Task: estimate the DFT-HSE06 result for tetragonal WMo2Co2 (I4mm) (remark: doubtful: it includes the strain energy of another functional's geometry).
Answer: formation energy 0.1 eV/atom

Task: estimate the PET-OMAD-S (machine-learned potential) result for a (11-20) slab of rhombohedral PtPdAgB (R3m) (7.7 Å thick film).
Answer: surface energy 1.5 J/m2